Computed values

Formula & Space group & System & expt. & Theory & Remark & Result \\
\hline
Ti$_5$B$_6$ (titanium boride) & Cmmm & Hf dopant on a Ti site (Hf$_{\mathrm{Ti}}$) (site 3 of 3), 1/20 substitution & - & r2SCAN meta-GGA & - & electronic DOS in a window of about ±0.4 eV centered on the Fermi energy 0.435 states/eV per atom \\
BiIn$_2$Cu$_2$Co$_2$Sb & Pm & - & - & vdW-DF3-opt2 & - & electronic DOS in a window of about ±0.4 eV centered on the Fermi energy 0.616 states/eV per atom; mixing enthalpy with respect to Pmn21 CoCuInBi and Pmn21 CoCuInSb 6.893 meV atom⁻¹ \\
Sc3Co2Zn3 & P31m & Al substituting for Zn, 1 in 9 & - & HSE06 hybrid DFT & doubtful: it relaxed to a cell whose proportions differ from the given one's by over 8% & electronic DOS in a window of about ±0.4 eV centered on the Fermi energy 0.490 states/eV per atom \\
Ir-Co-Ni-Al compound IrCoNiAl$_3$ & Amm2 & neutral Al vacancy (V$_{\mathrm{Al}}$) (next to 6 Al, 2 Co, 2 Ir and 4 Ni), 24-atom supercell & - & r2SCAN+rVV10 & - & electronic DOS in a window of about ±0.4 eV centered on the Fermi energy 0.318 states/eV per atom; spin polarization near the Fermi level 23.14 %; net magnetic moment of the simulation cell (spin only) 3.159 μ_B; maximum atom-resolved spin moment 0.995 μ_B \\
NbMoB (niobium molybdenum boride) & P2$_1$/m & - & - & DFT (PBEsol) & - & electronic DOS in a window of about ±0.4 eV centered on the Fermi energy 0.388 states/eV per atom \\
PtPdAgGa & P4mm & neutral Ga vacancy, 32-atom cell & - & HSE06 hybrid DFT & - & electronic DOS in a window of about ±0.4 eV centered on the Fermi energy 0.221 states/eV per atom \\
ErMn$_2$Si$_2$ (erbium manganese silicide) & I4/mmm & - & ordered moment 8.9 μB (for Er) & DFT (PBEsol) & - & electronic DOS in a window of about ±0.4 eV centered on the Fermi energy 1.667 states/eV per atom; spin polarization near the Fermi level -66.28 %; maximum atom-resolved spin moment 2.569 μ_B \\
MgNi$_6$P$_4$ (magnesium nickel phosphide) & P$\bar{6}$m2 & - & - & r2SCAN meta-GGA & - & electronic DOS in a window of about ±0.4 eV centered on the Fermi energy 0.482 states/eV per atom \\
Ti2Si & P31m & neutral H interstitial, 27-atom cell & - & HSE06 hybrid DFT & - & electronic DOS in a window of about ±0.4 eV centered on the Fermi energy 0.378 states/eV per atom \\
B2 RuV & Pm$\bar{3}$m & Cu dopant on a vanadium site (Cu$_{\mathrm{V}}$), 1/16 substitution & - & r2SCAN meta-GGA & - & electronic DOS in a window of about ±0.4 eV centered on the Fermi energy 1.239 states/eV per atom \\
Mo$_4$C$_3$Si & Pmm2 & B dopant on a C site (B$_{\mathrm{C}}$) (site 2 of 3), 8.33% B doping & - & vdW-DF3-opt2 & - & electronic DOS in a window of about ±0.4 eV centered on the Fermi energy 0.407 states/eV per atom \\
Nb4Si3 & I4/mmm & - & - & mBEEF & - & electronic DOS in a window of about ±0.4 eV centered on the Fermi energy 0.514 states/eV per atom \\